Simulation summary

[harmonic transition-state theory on optB88-vdW//rev-vdW-DF2] the reaction Ru(dmpd)2* → Ru(dmpd)* + dmpd* on Ru(0001) precovered with 5.0 H per nm², 1.59 nm² cell, dmpd: 2,4-dimethylpentadienyl (remark: the same calculation in rev-vdW-DF2 missed its lab check on clean surfaces' barriers; the barrier may be far too high, as the path may not begin at the reactant's lowest pose; the search may have missed a lower arrangement of the layer; DFT didn't follow the whole path; the saddle is mainly another motion than the bond's breaking; may be too fast, as any rise to the separated fragments isn't counted): lg(k_fwd/s⁻¹) at 200 °C = 4.1, lg(k_fwd/s⁻¹) at 300 °C = 5.6, lg(k_fwd/s⁻¹) at 400 °C = 6.7